{"compound": "amorphous InGaZnO4 (a-InGaZnO4)", "system": "O atom (bonded to 2 In, 1 Ga and 1 Zn at 1.84 to 2.31 Å), defect-free, melt-quenched sample 1", "method": "HSE06 on r2SCAN geometries", "remark": "such values missed their lab check; a learned potential made the glass", "¹⁷O quadrupole coupling constant (C_Q) [MHz]": 4.72}
{"compound": "amorphous Ga-Zn oxide (Ga:Zn = 5:1)", "system": "O atom (bonded to 3 Ga at 1.84 to 2.05 Å), defect-free, quenched sample 1", "method": "r²SCAN", "remark": "such values missed their lab check; a learned potential made the glass", "¹⁷O quadrupole coupling constant (C_Q) [MHz]": 6.68, "asymmetry η_Q of the quadrupole coupling tensor": 0.33}
{"compound": "amorphous In-Zn oxide (In:Zn = 1:3)", "system": "O atom (bonded to 4 Zn; 2.99 Å from the defect) at interstitial H (charge -1; as a hydroxyl; nearest metals Zn at 2.4 Å, In at 2.5 Å, Zn at 2.6 Å, In at 2.6 Å and Zn at 2.8 Å)", "method": "r²SCAN", "remark": "such values missed their lab check; a learned potential made the glass; metals trap two of the electrons, and in HSE06 such forms are almost never as stable as charge +1; includes a lasting rearrangement of the glass", "¹⁷O quadrupole coupling constant (C_Q) [MHz]": 2.40, "asymmetry η_Q of the quadrupole coupling tensor": 0.28}
{"compound": "amorphous Ga2O3 (a-Ga2O3)", "system": "O atom (bonded to 3 Ga; 3.11 Å from the defect) at interstitial H (charge +1; as a hydroxyl; nearest metals Ga at 2.4 Å, Ga at 2.5 Å, Ga at 2.6 Å, Ga at 2.6 Å and Ga at 2.7 Å)", "method": "LAK on r2SCAN geometries", "remark": "such values missed their lab check; a learned potential made the glass", "¹⁷O quadrupole coupling constant (C_Q) [MHz]": 6.62}
{"compound": "Ga-Zn-O in the amorphous phase (Ga:Zn at. ratio 1:1)", "system": "O atom (bonded to 3 Ga and 1 Zn; to 2 Ga and 1 Zn without the defect; 2.72 Å from the defect) at an O vacancy holding one H (charge -1; as H on metal; the missing O was bonded to 2 Ga and 2 Zn; nearest metals Zn at 1.9 Å, Ga at 2.1 Å, Ga at 2.1 Å, Zn at 2.2 Å and Zn at 3.2 Å)", "method": "LAK on r2SCAN geometries", "remark": "such values missed their lab check; a learned potential made the glass; metals trap two of the electrons, and in HSE06 such forms are almost never as stable as charge +1", "¹⁷O quadrupole coupling constant (C_Q) [MHz]": -3.80}
{"compound": "amorphous In-Ga-Zn-O (In:Ga:Zn = 1:3:2)", "system": "O atom (bonded to 4 Zn at 1.93 to 2.00 Å), defect-free, melt-quenched sample 7", "method": "HSE06 on r2SCAN geometries", "remark": "such values missed their lab check; a learned potential made the glass", "¹⁷O quadrupole coupling constant (C_Q) [MHz]": -1.80}
{"compound": "amorphous In-Ga-Zn-O (In:Ga:Zn = 5:1:6)", "system": "O atom (bonded to 4 In; 2.27 Å from the defect) at an O vacancy holding one H (charge -1; as H on metal; the missing O was bonded to 4 In; nearest metals In at 1.7 Å, In at 2.2 Å, In at 2.3 Å, In at 2.6 Å and In at 3.7 Å)", "method": "LAK on r2SCAN geometries", "remark": "such values missed their lab check; a learned potential made the glass; it may ionize in a larger cell; metals trap two of the electrons, and in HSE06 such forms are almost never as stable as charge +1", "¹⁷O quadrupole coupling constant (C_Q) [MHz]": -1.93}
{"compound": "amorphous In-Ga-Zn-O (In:Ga:Zn = 2:2:1)", "system": "O atom (of a hydroxyl; neighbours Zn at 1.99 Å (which has 4 O), In at 2.15 Å (6 O); H at 0.986 Å; 0.99 Å from the defect) at interstitial H (charge +1; as a hydroxyl; nearest metals Zn at 2.3 Å, Zn at 2.5 Å, In at 2.7 Å, Ga at 2.9 Å and Ga at 3.0 Å)", "method": "LAK on r2SCAN geometries", "remark": "such values missed their lab check; a learned potential made the glass; includes a lasting rearrangement of the glass", "¹⁷O quadrupole coupling constant (C_Q) [MHz]": -5.35, "asymmetry η_Q of the quadrupole coupling tensor": 0.32}